LaPrCF (R3m)
functional: LDA
density of states at the Fermi level: 3.292 states/eV per atom
mean Fermi velocity: 0.631 10⁵ m/s
spin polarisation near the Fermi level: 87.56 %
largest spin moment on one atom: 1.839 μB

WC (P63mc)
functional: SCAN
density of states at the Fermi level: 0.374 states/eV per atom

Ag4PdNiSn2 (P-4m2), under +3% shear between [001] and [110]
functional: PBEsol
remark: doubtful
density of states at the Fermi level: 0.430 states/eV per atom

HfZr3N4 (P4/mmm)
functional: LDA
density of states at the Fermi level: 0.314 states/eV per atom

face-centered cubic W
functional: rSCAN
density of states at the Fermi level: 1.326 states/eV per atom

YNbC2 (R-3m)
functional: r2SCAN
density of states at the Fermi level: 0.151 states/eV per atom
mean Fermi velocity: 5.493 10⁵ m/s

MgTiAgTl (F-43m), using the MgHfAgTl cell parameters
functional: PBE
density of states at the Fermi level: 0.737 states/eV per atom
mean Fermi velocity: 2.477 10⁵ m/s
largest spin moment on one atom: 0.000 μB

Si2GeC (P63mc), +4.5% biaxial strain in the (0001) plane
functional: LDA
density of states at the Fermi level: 0.167 states/eV per atom
energy relative to the unstrained cell: 39.42 meV/atom
mean in-plane stress, positive in tension: 9.227 GPa